amorphous InGaZnO_x (In/Ga/Zn molar ratio 2/2/1), In atom (bonded to 6 O at 2.03 to 2.42 Å), defect-free, quenched sample 8 by LAK on r2SCAN geometries (remark: such values missed their lab check, which had only other elements; a learned potential made the glass) => QCC C_Q for In-115 -317 MHz
amorphous InGaZnO₄ quenched at 270 K/ps, In atom (bonded to 5 O; to 6 O without the defect; 3.49 Å from the defect) at an O vacancy holding one H (charge +1; as H on metal; the missing O was bonded to 1 In and 3 Zn; nearest metals Zn at 1.9 Å, Zn at 2.3 Å, In at 2.6 Å, Zn at 2.9 Å and Ga at 3.2 Å) by r²SCAN (remark: such values missed their lab check, which had only other elements; a learned potential made the glass; includes a lasting rearrangement of the glass) => QCC C_Q for In-115 353 MHz, asymmetry parameter η of the electric field gradient tensor 0.54
amorphous InGaZnO_x (In/Ga/Zn molar ratio 3/2/1), In atom (bonded to 6 O at 2.11 to 2.39 Å), defect-free, quenched sample 1 by HSE06 on r2SCAN geometries (remark: such values missed their lab check, which had only other elements; a learned potential made the glass) => QCC C_Q for In-115 175 MHz
amorphous In-Ga-Zn oxide (In:Ga:Zn = 2:1:1), In atom (bonded to 4 O; 3.77 Å from the defect) at an O vacancy (charge 0; the missing O was bonded to 2 In, 1 Ga and 1 Zn; nearest metals Zn at 1.4 Å, In at 2.3 Å, In at 2.4 Å, Ga at 2.4 Å and Zn at 3.5 Å) by HSE06 on r2SCAN geometries (remark: such values missed their lab check, which had only other elements; a learned potential made the glass; it may ionize in a larger cell) => QCC C_Q for In-115 -234 MHz
amorphous InGaZnO_x (In/Ga/Zn molar ratio 1/1/2), In atom (bonded to 5 O at 2.07 to 2.25 Å), defect-free, quenched sample 6 by LAK on r2SCAN geometries (remark: such values missed their lab check, which had only other elements; a learned potential made the glass; the sign means little, as η is near 1) => QCC C_Q for In-115 210 MHz
amorphous InGaZnO_x (In/Ga/Zn molar ratio 3/1/2), In atom (bonded to 6 O at 2.10 to 2.39 Å), defect-free, quenched sample 6 by LAK on r2SCAN geometries (remark: such values missed their lab check, which had only other elements; a learned potential made the glass) => QCC C_Q for In-115 206 MHz
amorphous InGaZnO_x (In/Ga/Zn molar ratio 10/1/1), In atom (bonded to 5 O; to 6 O without the defect; 2.46 Å from the defect) at interstitial H (charge -1; as H on metal; nearest metals In at 1.9 Å, In at 2.2 Å, In at 2.5 Å, In at 3.4 Å and In at 3.6 Å) by r²SCAN (remark: such values missed their lab check, which had only other elements; a learned potential made the glass; usually not the lowest form at this charge; includes a lasting rearrangement of the glass) => QCC C_Q for In-115 -117 MHz, asymmetry parameter η of the electric field gradient tensor 0.33
amorphous In-Ga-Zn oxide (In:Ga:Zn = 1:3:6), In atom (bonded to 6 O at 2.12 to 2.36 Å), defect-free, quenched sample 3 by r²SCAN (remark: such values missed their lab check, which had only other elements; a learned potential made the glass) => QCC C_Q for In-115 -178 MHz, asymmetry parameter η of the electric field gradient tensor 0.64